Simulation summary

| Formula | System | Functional | Remark | ¹⁷O principal hyperfine coupling constant (smallest in magnitude) [MHz] | Intermediate-magnitude principal value of the ¹⁷O hyperfine tensor [MHz] | ¹⁷O HFC principal value Aii (greatest in magnitude) [MHz] | Core-polarisation term of the isotropic ¹⁷O HFCC [MHz] |
|---|---|---|---|---|---|---|---|
| α-Al2O3 | (Hf_Al + O_i) complex, charge +2, spin 1/2, about C1 symmetry, nucleus: O with 4 Al at 1.89 to 1.95 Å, 2.27 Å from the atom with the most spin | hybrid DFT (HSE06) | - | -0.22 | -0.24 | -23.6 | 6.12 |
| ferroelectric orthorhombic HfO2 | Ta_Hf center, charge -1, spin 1, about C1 symmetry, nucleus: O with 3 Hf at 2.14 to 2.20 Å and 1 Ta at 2.17 Å, 2.17 Å from the atom with the most spin | hybrid DFT (HSE06) | the electron may be partly the host's own | -0.51 | 1.07 | 4.51 | 0.91 |